Calculated properties

Rb3Ca2Br3Cl4 (Immm)
functional: r2SCAN+rVV10
formation energy per atom: -2.37 eV per atom

TlNiAtO6 (P312)
functional: r2SCAN+U
formation energy per atom: -0.62 eV per atom

Y2W2Ge2C (No. 12)
functional: DFT (r2SCAN)
formation energy per atom: -0.56 eV per atom

Hf2ZrSb (No. 63)
functional: DFT (r2SCAN)
formation energy per atom: -0.46 eV per atom

TiP3TeO12 (No. 161)
functional: DFT (r2SCAN)
formation energy per atom: -2.20 eV per atom

Ni4Cu7Zn (No. 2)
functional: DFT (r2SCAN)
formation energy per atom: 0.00 eV per atom

Ca3LaB24 (No. 65)
functional: DFT (r2SCAN)
formation energy per atom: -0.52 eV per atom

Y2Ni2Pd (No. 71)
functional: DFT (r2SCAN)
formation energy per atom: -0.52 eV per atom

Ag2Ga2Bi (No. 139)
functional: DFT (r2SCAN)
formation energy per atom: 0.12 eV per atom

AuInSb (No. 156)
functional: r2SCAN+rVV10
formation energy per atom: -0.08 eV per atom

Mo2RuSi (No. 71)
functional: DFT (r2SCAN)
formation energy per atom: -0.26 eV per atom

Ba3GaBi3 (Cmce)
functional: r2SCAN+rVV10
formation energy per atom: -0.99 eV per atom

Hf2ZrIr (No. 123)
functional: DFT (r2SCAN)
formation energy per atom: -0.51 eV per atom

TlRuSbO6 (P312)
functional: DFT (r2SCAN)
formation energy per atom: -1.18 eV per atom

TaRh4In3 (No. 123)
functional: DFT (r2SCAN)
formation energy per atom: -0.51 eV per atom

Nd4Zr3O12 (No. 2)
functional: DFT (r2SCAN)
formation energy per atom: -3.72 eV per atom